First-principles data

GaN, Mo_i, spin magnetic moments of 0 and 1 μB in charge states +4 and +3, respectively, metastable in charge state +3 by r2SCAN meta-GGA (remark: a lower electronic state was found; such energies were too low in their lab check) => vertical transition energy for radiative electron capture, initial charge state +4 0.97 eV, vertical optical ionization energy, hole to the valence band, initial charge state +4 1.40 eV
beta-Ga2O3, Ag_Ga, gallium site having 6 oxygen neighbours, mean distance 2.00 Å, excess of spin-up over spin-down worth 0 μB at charge +2 and 1 μB at charge +1 by DD-r2SCAN (remark: a lower electronic state was found; such values missed their lab check) => vertical transition energy for radiative electron capture, initial charge state +2 3.68 eV
monoclinic HfO2, Ca_Hf, spin state with total moment 1 μB for defect charge -1 and 0 μB for defect charge -2 by HISS (remark: one charge is never the lowest (negative U); such values missed their lab check) => vertical transition energy for radiative electron capture, initial charge state -1 3.62 eV
cubic Y2O3 (space group Ia-3), vacancy of O, net spin 0 μB at charge +2 and 1 μB at charge +1 by DD-r2SCAN (remark: the host also self-traps holes; such values missed their lab check) => vertical emission energy for radiative capture of a hole by the defect in charge state +1 2.60 eV, vertical optical ionization energy, hole to the valence band, initial charge state +2 4.73 eV
alpha-quartz SiO2, Ag_i, spin state with total moment 1 μB for defect charge +2 and 0 μB for defect charge +1 by HISS (remark: such values missed their lab check) => vertical transition energy for radiative electron capture, initial charge state +2 6.99 eV, vertical optical ionization energy, hole to the valence band, initial charge state +2 1.99 eV
β-Si3N4, (H_i–C_Si) defect complex, spin magnetic moments of 1 and 0 μB in charge states 0 and -1, respectively, metastable in charge state -1 by DD-r2SCAN (remark: one charge is never the lowest (negative U); it has rearranged away from the named sites; such values missed their lab check) => vertical transition energy for radiative electron capture, initial charge state 0 1.03 eV, E_opt (vertical), electron photoionization to the conduction band from charge -1 3.97 eV, vertical emission energy for radiative capture of a hole by the defect in charge state -1 2.99 eV, vertical optical ionization energy, hole to the valence band, initial charge state 0 5.92 eV
Ge, (Si_Ge–N_Ge) defect complex, spin state with total moment 1 μB for defect charge 0 and 0 μB for defect charge -1 by HSE06 hybrid DFT (remark: such energies were too low in their lab check) => vertical transition energy for radiative electron capture, initial charge state 0 0.20 eV, vertical optical ionization energy, hole to the valence band, initial charge state 0 0.60 eV
Si, (N_i–Sb_Si) defect complex, spin state with total moment 0 μB for defect charge +2 and 1 μB for defect charge +1 by r2SCAN meta-GGA (remark: one charge would lose its carrier to a band; such energies were too low in their lab check) => vertical transition energy for radiative electron capture, initial charge state +2 0.75 eV
rutile TiO2 (space group P42/mnm), Ag_Ti, spin state with total moment 1 μB for defect charge -2 and 0 μB for defect charge -3 by r2SCAN meta-GGA (remark: depends on the cell's size; the host also self-traps holes; such energies were too low in their lab check) => vertical emission energy for radiative capture of a hole by the defect in charge state -3 0.52 eV, vertical optical ionization energy, hole to the valence band, initial charge state -2 1.80 eV
4H-SiC (space group P63mc), Re on Si's site, on the quasi-cubic site of Si, net spin 2 μB at charge +1 and 1 μB at charge 0 by r2SCAN meta-GGA (remark: such energies were too low in their lab check) => vertical transition energy for radiative electron capture, initial charge state +1 0.68 eV, E_opt (vertical), electron photoionization to the conduction band from charge 0 1.20 eV, vertical emission energy for radiative capture of a hole by the defect in charge state 0 1.40 eV, vertical optical ionization energy, hole to the valence band, initial charge state +1 1.92 eV
monoclinic ZrO2 (space group P21/c), S on O's site, on the O site with 3 Zr neighbours at a mean 2.09 Å, net spin 1 μB at charge +5 and 0 μB at charge +4, in a metastable form at charge +4 by DD-r2SCAN (remark: it has rearranged away from the named sites; one charge is never the lowest (negative U); an unsure charge correction; such values missed their lab check) => vertical transition energy for radiative electron capture, initial charge state +5 3.85 eV
wurtzite ZnO (space group P63mc), Pd on Zn's site, net spin 3 μB at charge +1 and 2 μB at charge 0 by r2SCAN meta-GGA (remark: such energies were too low in their lab check) => vertical transition energy for radiative electron capture, initial charge state +1 0.09 eV, vertical optical ionization energy, hole to the valence band, initial charge state +1 1.17 eV
zinc-blende SiGe (space group F-43m), Mn on Si's site, an ordered alloy, net spin 3 μB at charge 0 and 4 μB at charge -1 by HSE06 hybrid DFT (remark: may be a broken-symmetry spin state; such energies were too low in their lab check) => vertical transition energy for radiative electron capture, initial charge state 0 0.63 eV, E_opt (vertical), electron photoionization to the conduction band from charge -1 0.78 eV, vertical emission energy for radiative capture of a hole by the defect in charge state -1 0.31 eV, vertical optical ionization energy, hole to the valence band, initial charge state 0 0.46 eV
monoclinic HfZrO4 (space group Pc), Pt_Hf, spin magnetic moments of 0 and 1 μB in charge states -2 and -3, respectively, metastable in charge state -2 by HISS (remark: it has rearranged away from the named sites; one charge is never the lowest (negative U); the host also self-traps holes; such values missed their lab check) => vertical emission energy for radiative capture of a hole by the defect in charge state -3 2.91 eV
monoclinic InGaZnO4 (space group P2/m), F_i, ordered cations, spin moment of 1 μB in the 0 charge state and 0 μB in the -1 charge state by DD-r2SCAN (remark: such values missed their lab check) => vertical transition energy for radiative electron capture, initial charge state 0 0.58 eV, E_opt (vertical), electron photoionization to the conduction band from charge -1 3.72 eV, vertical emission energy for radiative capture of a hole by the defect in charge state -1 0.36 eV, vertical optical ionization energy, hole to the valence band, initial charge state 0 3.50 eV
A-type La2O3, Zn_La, spin state with total moment 1 μB for defect charge 0 and 0 μB for defect charge -1 by HISS (remark: the same atoms are lower as another defect; the host also self-traps holes; such values missed their lab check) => vertical emission energy for radiative capture of a hole by the defect in charge state -1 0.19 eV, vertical optical ionization energy, hole to the valence band, initial charge state 0 2.58 eV